Simulation summary

- 4H-SiC in P63mc, Ga on Si's site next to a vacancy of C, 4H polytype, charge 0, spin 1/2, on the hexagonal site of Si and the quasi-cubic site of C, about Cs symmetry, nucleus: Si with 4 C at 1.88 to 1.91 Å, 3.05 Å from the atom with the most spin: r²SCAN on HSE06 geometries (remark: the isotropic part lacks core polarization) ²⁹Si isotropic hyperfine coupling constant -22.1 MHz, anisotropic ²⁹Si hyperfine constant b (A∥ = a + 2b) -2.52 MHz